- BaCaRh6Ge4 (P6/mmm, No. 191): optB88-vdW (remark: doubtful: the cell and its end members may not have kept one structure) mixing enthalpy with respect to P6/mmm BaRh3Ge2 and P6/mmm CaRh3Ge2 12.51 meV atom⁻¹